First-principles data

Crystal	Symmetry	Case	Method	Remark	Magnetic moment [μ_B/atom]
plutonium trichloride (PuCl$_{3}$)	No. 176	-	SOGGA	-	1.2
FeHfF$_{6}$	No. 166	-	r²SCAN	-	0.5
CoNiAgIr	No. 25	+1% uniaxial strain along [010], other dimensions held	vdW-DF-cx	-	0.7
Ba3NiO4	R-3c	+2.4% uniaxial strain along [11-20], other dimensions held	r²SCAN	-	0.2
Cd$_{4}$MnSe$_{2}$Te$_{3}$	No. 44	-	BEEF-vdW	not the ground state	0.5
Co2MnFe	P4/mmm	-	LDA	-	2.2
MnOs$_{2}$Al$_{3}$	No. 65	-	LDA	-	0.0
ScNbMn$_{2}$	No. 123	-	rev-vdW-DF2	-	0.3